Simulation summary

ωB97M-V//ωB97X-D3(BJ) predicts that the gas-phase dissociative ionization e⁻ + [Al(NMe2)3]2 → Al(NMe2)3⁺ + Al(NMe2)3 + 2 e⁻ (remark: not checked against measurements) has a thermodynamic threshold (T = 0 K) of 9.61 eV.
r2SCAN+rVV10 gives an m-Hf0.5Zr0.5O2 (-111) slab in vacuum (P21/c, 5 cation layers) (Hf/Zr/Hf/Zr plane sequence, 2 O replaced per side per 44 Å² cell, with 2 F for every O removed) (remark: not checked against measurements) a γ_surf (mean of both faces, relative to the crystal and free HF and H2O at 0 K) of -0.14 J m⁻², an energy with respect to the bulk monoclinic (P21/c) phase and isolated HF and H2O molecules at 0 K of -39.3 meV per cation, an E_sub per substitution of 2 F for one O on the pristine slab, using HF and producing H2O (negative when energetically favoured) of -2.157 eV, an unsigned vacuum potential jump ΔV_vac between opposite faces of 0.87 eV and an ionisation energy change ΔIE from the bare film (bulk band-edge reference, two-face average) of 1.50 eV.
r2SCAN+rVV10 predicts that layered hexagonal (held flat) Al0.67Sc0.33N with Ca on 12.5% of the cation sites and compensating vacancies on 4.17% of the N sites (stress-free, one quasi-random Al26Sc16Ca6N46 cell) has an average Bader charge of Al of 2.49 e, an average Bader charge of Sc of 1.88 e, an average Bader charge of Ca of 1.41 e and an average Bader charge of N of -2.24 e.
rev-vdW-DF2 gives an adlayer of CH3C on Si-terminated C54-TiSi2(111) (1.36 nm² cell) an eΦ at an adsorbate coverage of 0.7 per nm² of 4.53 eV, an average net Bader charge on each adsorbate at 0.7 nm^-2 of -1.72 e, an eΦ at an adsorbate coverage of 2.9 per nm² of 4.22 eV, an average net Bader charge on each adsorbate at 2.9 nm^-2 of -1.76 e, an eΦ at an adsorbate coverage of 4.4 per nm² of 4.08 eV and an average net Bader charge on each adsorbate at 4.4 nm^-2 of -1.77 e.
LAK + Boltzmann transport with a constant mean free path gives MgPt5P (space group P4/mmm) (r2SCAN structure) (remark: not checked against measurements) a transverse orbital magnetoresistance Δρ/ρ at Bλ = 100 T nm (averaged over three axes) of 1.4 %, a transverse orbital magnetoresistance Δρ/ρ at Bλ = 1000 T nm (averaged over three axes) of 30 %, a longitudinal orbital magnetoresistance Δρ/ρ at Bℓ = 100 T nm, averaged over three axes of 0.40 % and a longitudinal orbital magnetoresistance Δρ/ρ at Bℓ = 1000 T nm, averaged over three axes of 12 %.
r2SCAN+rVV10 gives the reaction SiMe3(NMe2) → SiMe3* + NMe2* (dissociative adsorption) on adsorbate-free Pd(111) (A = 1.05 nm² per surface cell) (remark: r2SCAN+rVV10's magnetism here may be an artefact) a Bader atomic charge Q(Si) of the reacting atom in the transition-state structure of 2.61 e and a Bader atomic charge Q(N) of the reacting atom in the transition-state structure of -1.03 e.
one-shot HSE06 on r2SCAN+rVV10 orbitals and geometries gives an unsupported (100) nanosheet comprising 10 cationic layers of t-HfO2 (P42/nmc) (pristine surface, indexed using lattice parameters 3.6, 3.6 and 5.2 Å) (remark: not checked against measurements; it may have no barrier to the lower form; only metastable; the k-mesh can miss a band edge) an electron affinity measured from the bulk E_C to the mean of the two surface vacuum levels of 1.56 eV.
RPBE ΔSCF on r2SCAN+rVV10 geometries predicts that a surface Ti atom (bonded to 5 N, and to Xe of the adsorbate; 0.1 Å below the adsorbate-free surface's top heavy atom) beside reacted XeF2 (split into Xe (on Ti) and 2 × F (on Ti)) on bare (100) face of TiN (adsorption density 0.86 nm⁻²) (remark: its lab check passed, but had no case like this; its calibration, in a metal, may not carry over; other products may be lower) has a Ti 2p3/2 BE (vs. E_F, one-point calibration to experiment) of 454.81 eV.
LC-ωPBE-D3(BJ)/SMD//B3LYP-D4 with no outer waters gives the aqueous conversion of [Zn(SO4)(H2O)5] (octahedral, singlet, ligand bound by 1 sulfuryl O) to [Zn(SO4)(H2O)4] (trigonal bipyramidal, singlet, ligand bound by 1 sulfuryl O) (balanced by liquid water; ligand, in any protonation state: sulfate) (remark: not checked against measurements) a ΔG° at 25 °C of 3.0 kJ/mol.
scalar-relativistic LDA predicts that the isolated neutral Ta–Ir diatomic system (state: lowest found, energy reference: free atoms) (remark: not checked against measurements; lacks spin-orbit coupling, which matters here) has an energy relative to the separated atoms at R = 1.1 Å of 161.7 eV, an energy relative to the separated atoms at R = 1.2 Å of 95.09 eV, an energy relative to the separated atoms at R = 1.3 Å of 54.29 eV, an energy relative to the separated atoms at R = 1.4 Å of 28.86 eV, an energy relative to the separated atoms at R = 1.5 Å of 13.17 eV and an energy relative to the separated atoms at R = 1.6 Å of 3.559 eV.
r2SCAN-D4/SMD//B3LYP-D4 with no outer waters gives the aqueous conversion of [Co(C6H5O2)(H2O)4]⁺ (octahedral, quartet, ligand bound by 1 phenolic O and 1 phenolic OH, protonated at coordinated phenolic O) to [Co(C6H5O2)(H2O)3]⁺ (trigonal bipyramidal, quartet, ligand bound by 1 phenolic O and 1 phenolic OH, protonated at coordinated phenolic O) (balanced by liquid water; ligand, in any protonation state: catecholate) (remark: not checked against measurements) a ΔG° at 25 °C of 6.9 kJ/mol.
DFT-r2SCAN predicts that substitutional Si on the Hf sublattice paired with a single Hf vacancy in orthorhombic hafnium monosilicide (space group Pnma) (remark: not checked against measurements) has an E_bind for Hf vacancy and Si on Hf's site (energy released on pairing) of 0.24 eV.
HSE06+D3(BJ)//r2SCAN+rVV10 gives a 4-atom Cu cluster on monolayer 1T-PtSe2 (lowest form found, unreacted with the surface) (remark: the same calculation in r2SCAN+rVV10 missed its lab check) an E_b/n relative to isolated adatoms (positive = attractive) of 0.43 eV, an average binding energy per atom of the supported cluster, free-atom reference (positive = bound) of 2.18 eV and an energy to split into supported clusters of 2 and 2 atoms of 1.12 eV.
ωB97M-V//ωB97X-D3(BJ) predicts that the gas-phase dissociative ionization e⁻ + SiMe(OEt)3 → Si(OEt)3⁺ + CH3 + 2 e⁻ (remark: not checked against measurements) has a thermodynamic threshold (T = 0 K) of 9.92 eV.
RPBE on rescaled rev-vdW-DF2 geometries gives Zr-substituted RuAl(100) (Al-terminated, one Al → Zr, site depth 5.8 Å) (remark: the same calculation in rev-vdW-DF2 missed its lab check on pure metals) a formation energy of substitutional Zr on the Al site (referenced to the elemental solids) of -0.08 eV.
B2GP-PLYP-D3(BJ)//ωB97X-D3(BJ) predicts that gaseous BO (name: boron monoxide) (remark: not checked against measurements) has an ionisation energy (vertical) of 13.03 eV, an adiabatic ionisation energy of 13.05 eV, an EA_v of 2.39 eV and a vertical electron detachment energy of the anion of 2.47 eV.
DFT-HSE06 predicts that an Os-on-Si substitution in 4H-carborundum (ground-state configuration in each charge state) (remark: not checked against measurements) has a relaxation volume in charge state -1 with the Fermi level at the valence band maximum of 6.7 Å^3, a relaxation volume in charge state -1 with the Fermi level at the conduction band minimum of 6.4 Å^3, a formation energy shift per percent of tensile biaxial (001) strain, q = -1, at E_F = E_V of -104 meV/% and a linear coefficient of E_f(ε) for uniaxial stress in the [100] direction, ε > 0 in tension, charge state -1, ε_F at the VBM of -41 meV/%.
r2SCAN+rVV10 predicts that the reaction SiH3CH3(g) → SiH2CH3* + H* (dissociative adsorption) at the two atoms of the upper terrace's last dimer (bare Si and bare Si) on clean Si(001)-2x1, rebonded SB-stepped (A = 4.73 nm² per surface cell) (remark: not checked against measurements; the steps were kept buckled, though a level form with spins is lower in some methods) has a reaction energy relative to the separated reactants of -2.19 eV.
r2SCAN+rVV10 predicts that the reaction C2H5O* + H* → EtOH at a full inhibitor layer of ethanol (bound by EtOH + OH* → C2H5O* + H2O; 5.4 per nm²) on amorphous Al2O3 surface bearing 7.2 OH groups per nm² (A = 1.11 nm² per cell) (remark: this method missed its lab check on layers' densities and losses; one patch of a glass that a learned potential made; the slab has a lower form) has an activation energy of 0.31 eV, a reaction energy with products adsorbed of 0.05 eV, a reaction energy ΔE, products fully separated of 0.92 eV and an E_des of the gaseous product of 0.87 eV.
HISS predicts that oxygen vacancy near the a-SiO2/a-InGaZnO4 interface (model 2) (1.3 Å into the a-InGaZnO4 from interface 2) (remark: one site in one model; the glass itself may hold the carrier; a lower structure may be missing; the same calculation in HSE06 missed its lab check) has a defect level (+2/0) above E_V of a-InGaZnO4 of 3.33 eV.
DFT-r2SCAN gives an In atom (bonded to 6 O at 2.08 to 2.31 Å) in amorphous phase of In-Ga-Zn-O with 2:1:1 cation stoichiometry (defect-free, melt-quenched sample 3) (remark: such values missed their lab check, which had only other elements; a learned potential made the glass) a C_Q(¹¹⁵In) of 139 MHz and an asymmetry parameter of the nuclear quadrupole interaction of 0.78.
r2SCAN+rVV10 predicts that tetrakis(dimethylamido)molybdenum adsorbed on a full inhibitor layer of (dimethylamino)trimethylsilane (bound by SiMe3(NMe2) → SiC5H14N* + ½ H2; 2.0 per nm²), less one molecule per cell, on bare Mo(110) (1.54 nm² cell) has a shortest N–Mo distance between the molecule and the surface (N in the molecule, Mo in the surface) of 2.20 Å, a shortest Mo–Mo distance between the molecule and the surface of 2.78 Å, a precursor Mo height above the top non-hydrogen atom of the undisturbed layer of -2.3 Å and a net Bader charge of the adsorbed molecule of -0.79 e.
HSE06 on r2SCAN+rVV10 geometries predicts that HfO2 (polar orthorhombic, No. 29) doped with La and Ta on 3.12% and 3.12% of the cation sites respectively (no applied stress, Hf30LaTaO64 quasirandom supercell (one configuration), homogeneous reversal via polar-spacer layer interchange) (remark: another path to the same state is lower) has a theoretical band gap (at the transition state) of 5.74 eV.
r2SCAN ΔSCF predicts that an O atom (neighbours Zn at 1.95 Å (which has 4 O), Zn at 2.07 Å (4 O), In at 2.18 Å (5 O), In at 2.22 Å (5 O)) in amorphous phase of In-Ga-Zn-O with 3:1:2 cation stoichiometry (defect-free, melt-quenched sample 6) (remark: not checked against measurements; a learned potential made the glass) has an O 1s core-level shift (CLS) from the mean O binding energy in the pristine film of 0.26 eV.
LAK + Landauer transport gives scandium impurity at the Σ5 (210)[001] symmetric tilt boundary in fcc iridium (solute in place of Ir, solute density per area 6.05 nm⁻²) (remark: the same calculation in r2SCAN missed its lab check on pure metals' clean boundaries; may not be converged) an increase in resistance-area product over the clean boundary of 0.511 fΩ m², an areal resistance of 0.996 fΩ m², a mean electron reflection probability of 66.8 % and a conductance per area from the Landauer formula of 0.6711 ×10¹⁵ S/m².
LAK on r2SCAN geometries predicts that a Zn atom (bonded to 4 O at 1.92 to 2.08 Å) in amorphous gallium zinc oxide with an atomic Ga:Zn ratio of 1:1 (defect-free, melt-quenched sample 1) (remark: such values missed their lab check; a learned potential made the glass) has a ⁶⁷Zn quadrupolar coupling constant C_Q of 20.7 MHz.
ωB97M-V/SMD//B3LYP-D4 gives the aqueous cleavage of the Zr-N bond of ZrF3-NHZr(OH)3 (a cluster model of the oxidised surface of a nitride of Zr) by water (3 further explicit waters, in pure water, hydrolysis) (remark: this method missed its lab check; the metal has fewer neighbors than in many solids, so may react far more easily than its film; the metal may hold too few waters; ωB97M-V's barriers on metals are below measured ones; forms with a further bridge, which can be much lower, were left out) a Δ‡G at 25 °C (greatest increase from the reactants or any preceding local minimum) of 77.5 kJ/mol and a log10 of the per-bond transition state theory rate in s⁻¹ at 25 °C in pure H2O of -0.8.
DD-RSH-CAM predicts that a Cr-on-Ti substitution in tetragonal barium titanium oxide (space group P4mm) (remark: the perfect host is probably unstable at 0 K; a charge may not be stable; this method missed its lab check on levels) has an emission FWHM at 300 K for electron capture in charge state 0 of 0.88 eV.
r2SCAN+rVV10 gives La-doped anatase TiO2 with 1 La on the Ti sublattice and 1 Li at interstitial sites per 8 f.u. (lowest-energy config. found, stress σ = 0, s.g. P1) (remark: not checked against measurements) an O contribution to the valence band maximum of 0.94, a Ti contribution to the valence band maximum of 0.06 and a CBM Ti fraction of 0.96.
r2SCAN+rVV10 gives a shorted metal-ferroelectric-metal structure of Pca2_1 Hf0.5Zr0.5O2(001) with W(110) as top and bottom electrodes (film: ordered alloy of 8 cation planes, electrodes: bcc W strained to the film, interfaces: abrupt, single domain, P reference: cubic fluorite, added H at top interface: 1/2 per outermost cation, P direction: away from top interface) (remark: not checked against measurements) a shift in the top-electrode electron injection barrier, referenced to the stoichiometric interface of 0.20 eV.
ωB97M-V//r2SCAN+rVV10 gives the reaction Zn* + 2 F* + 2 H2O(g) → Zn vacancy + Zn(OH)2(g) + 2 HF(g) at a top Zn atom (originally bonded to 4 F and 1 O) on (10-10) surface of fluorinated wurtzite-type ZnO, 11.9 F atoms/nm² (surface area of 1.34 nm² per cell) (remark: r2SCAN+rVV10 missed its lab check on which materials etch; the surface is metastable, as it has a lower form) an energy of the overall reaction per atom removed of 3.31 eV.
HSE06 on r2SCAN geometries gives Ni_i at the Ga-terminated core of the 30° Shockley partial in cubic gallium(III) arsenide (space group F-43m) (Burgers vector 1/6⟨112⟩, line along ⟨110⟩, glide plane (111), core structure: glide set, with its core atoms paired along the line, one defect per 16.0 Å of line) (remark: the same calculation in r2SCAN missed its lab check in Si) a defect–dislocation binding energy at E_F = E_V + 0.42 eV, positive for attraction of 0.61 eV and a defect–dislocation binding energy at E_F = E_V + 1.27 eV, positive for attraction of 0.55 eV.